DFT results

LDA predicts that Mo (space group Im-3m, cubic) has a density of states within about 0.2 eV of the Fermi level of 0.631 states/eV per atom and a mean Fermi velocity of 7.846 10⁵ m/s.
GGA-PBE predicts that a (001) film of SrLaI4 (about 9 Å thick) (remark: doubtful) has a density of states within about 0.2 eV of the Fermi level of 0.720 states/eV per atom.
WC gives PdPtTe2(11-20) surface (space group P-3m1, trigonal) (film thickness 10.5 Å) a density of states within about 0.2 eV of the Fermi level of 0.587 states/eV per atom.
GGA-PBEsol gives NiZr2(101) surface (space group I4/mcm, tetragonal) (film thickness 4.0 Å) a density of states within about 0.2 eV of the Fermi level of 1.206 states/eV per atom.